DFT results

- hexagonal ZnSe [P6_3mc, hexagonal], fixed ZnS cell: LC-ωPBE computed minimum vertical band gap 7.688 eV [measured: ZnSe (F-43m): band gap 2.7 eV (p-type)]